Formula  Symmetry  Case  Functional  Electron affinity χ [eV]
ordered Mg0.5Zn0.5O (11-20)  P3m1  6.6 Å slab  PBE  3.62
ordered ZnS0.5Se0.5 (11-20)  R3m  7.9 Å slab  WC  3.87
Ge2Sb2Se5  P-3m1  free-standing 2D crystal, 1-layer-thick film  HSE06@PBE  4.50
AlBP2 (11-20)  P3m1  13.9 Å slab  HSE06@PBE  3.80